Calculated properties

Si dangling bond (backed by three C) with added SH near the interface of SiO2 on the polar faces of 4H-SiC (model 3), 0.7 Å deep in 4H-SiC, interface 1, Si-face (0001) 4H-SiC/SiO2 by HSE06 (remark: one site in one model; the passivant also bonds to other atoms; its rebonding leaves an atom further out short of a bond; its depth differs with its charge) -> net magnetic moment (spin only) in charge state +2 0.00 μB
O interstitial near the amorphous Al2O3/amorphous SiO2 interface, 2.0 Å inside a-Al2O3 from interface 1, Al coordination number 3 (q = +2) and 4 (q = -2) by HSE06 (remark: one site in one model; the defect moves or rebonds away from this site) -> net magnetic moment (spin only) in charge state +2 0.00 μB, closest-neighbor bond length of the O atom, to Al, charge state +2 1.770 Å, q_IAO(O), charge state +2 -0.89 e